Computed values

formula & space group & case & theory & remark & result & measured \\
\hline
1T-RhTe2 & P-3m1 & +1.2% biaxial strain in the (0001) plane & PBEsol & - & DOS within ~0.2 eV of E$_{F}$ 0.542 states/eV per atom; average band velocity magnitude at E$_{F}$ 6.411 10⁵ m/s; strain energy per atom 2.898 meV/atom; half-trace of the in-plane stress tensor (compression negative) 1.566 GPa & - \\
VPtS2Se2 & P2/m & - & LDA & - & DOS within ~0.2 eV of E$_{F}$ 0.462 states/eV per atom; spin polarization near the Fermi level 69.18 %; largest local magnetic moment (spin contribution) 1.168 μ_B & - \\
ordered In$_{0.6}$Al$_{0.4}$As$_{0.4}$Sb$_{0.6}$ & Imm2, no. 44 & - & TPSS & doubtful: the gap is so narrow that the bands may be crossed or inverted & computed energy band gap 0.11 eV & - \\
ordered In$_{0.5}$Al$_{0.5}$N & P3m1, no. 156 & +1.5% uniaxial strain along [0001], other dimensions held & GW (G0W0 from PBE) & - & computed lowest direct bandgap 1.522 eV & In0.5Al0.5N (alloy, wurtzite, P63mc): optical gap = 2.56 eV (film, sputtered on sapphire, degenerate n-type 10^20-10^21 cm-3, Burstein-Moss shifted) \\
TaWMoP$_{3}$ & P-6m2, no. 187 & P-6m2 order with 0% unlike pairs & r2SCAN & - & formation energy per atom -0.71 eV/atom & - \\
RbLuO2 & R-3m & - & PBE & without LO-TO splitting & maximum zone-center phonon frequency (no LO-TO splitting) 470 cm-1 & - \\
2H-SiC & P63mc & -1.2% biaxial strain in the (10-10) plane & GW (G0W0 from PBE) & - & computed lowest direct bandgap 4.940 eV & unstrained SiC (3C, F-43m): smallest direct gap = 6.0 eV (298 K) \\
ordered FeS$_{0.5}$Se$_{0.5}$ & P4/nmm, no. 129 & -1.5% biaxial strain in the (001) plane & r2SCAN+rVV10 & doubtful & DOS within ~0.2 eV of E$_{F}$ 0.651 states/eV per atom & - \\